Computed values

When the (010) surface of Mn2Ag2AlS6 [C2/m] (15.2 Å film) is calculated with PBEsol, the electron work function is 5.4 eV.
We ran HSE06 on the (100) surface of Pd8CuIn2 [C2/m] (film thickness 20.0 Å) and found that its electron work function is 4.3 eV.
We ran r2SCAN on the (010) surface of IrCo2Cu2Al5 [C2/m] (film thickness 6.0 Å) and found that its electron work function is 4.7 eV.
We ran HSE12s on the (100) surface of B19 TiAu [Pmma] (9.2 Å film) (remark: doubtful: the cells may be in different spin or electronic states, so their differences needn't come from the stated change) and found that its electron work function is 4.1 eV.
When a (010) surface slab of ScBiS2 (~7 Å thick ({11-20} of the parent hexagonal lattice), outermost Sc replaced by Y) is calculated with PBEsol (remark: doubtful), the electron work function is 3.5 eV.
We ran HSE06 on a (100) surface slab of La3Ir (≈11 Å thick, La → Y substitution at the outermost La sites) and found that its electron work function is 3.0 eV.
When the (101) surface of Sc5Co4Ga [P4/mmm] (film thickness 9.2 Å) is calculated with PBEsol, the electron work function is 3.7 eV.
We ran r2SCAN on the (110) surface of TiHfCN [P4/mmm] (film thickness 4.4 Å) and found that its electron work function is 2.7 eV.
When the (100) surface of VNi2Ga [I4/mmm] (film thickness 5.9 Å) is calculated with r2SCAN, the electron work function is 4.6 eV.
When the (110) surface of AgIn8 [I4/mmm] (film thickness 13.9 Å) is calculated with PBEsol, the electron work function is 4.1 eV.
We ran HSE06 on the (010) surface of MnPt2Zn8 [Immm] (7.0 Å film) (remark: not the ground state) and found that its electron work function is 4.3 eV.
When the (110) surface of HfFePtAl [F-43m] (film thickness 4.4 Å) is calculated with HSE06 (remark: doubtful), the electron work function is 4.3 eV.
We ran r2SCAN on the (11-20) surface of Zr2Mo2C3 [R3m] (4.7 Å film) and found that its electron work function is 3.3 eV.
When the (001) surface of GaAl2PAs2 [Immm] (film thickness 17.0 Å) is calculated with v2-sregTM, the electron work function is 4.7 eV.
We ran r2SCAN on the (001) surface of iron metagermanate clinopyroxene (film thickness 7.5 Å) (remark: doubtful: the run may have ended in a false, metastable or unconverged electronic or spin state) and found that its electron work function is 4.6 eV.
When the (100) surface of Ru3PtNi2 [Pmma] (film thickness 5.6 Å) is calculated with HSE06, the electron work function is 4.8 eV.
We ran r2SCAN on a (110) surface slab of Y2ZnIn (≈10 Å thick, In → Sn substitution at the outermost In sites) and found that its electron work function is 3.7 eV.
We ran r2SCAN+D3(BJ)-ATM on N substituting for Se (site 4 of 5) in a sheet of Pt4S3Se5 (6.67% N) (remark: doubtful) and found that its electron work function is 5.4 eV.
When the (110) surface of Fe2Ir [C2/m] (7.9 Å film) is calculated with r2SCAN, the electron work function is 4.3 eV.
When the (11-20) surface of Co2AgCu [R-3m] (film thickness 6.5 Å) is calculated with PBEsol, the electron work function is 4.5 eV.
When the (100) surface of ScFeC2 [P4/nmm] (9.9 Å film) is calculated with MGGAC, the electron work function is 3.7 eV.
We ran MS-B86bl on a two-dimensional (2D) nanosheet of Nb5Se2 [I4/mmm] (number of layers: 2) and found that its electron work function is 3.9 eV.
We ran HSE06 on the (110) surface of MgScNiCu [F-43m] (film thickness 4.4 Å) and found that its electron work function is 3.2 eV.
When the (11-20) surface of TiCoAl2 [R3m] (film thickness 5.7 Å) is calculated with r2SCAN, the electron work function is 3.9 eV.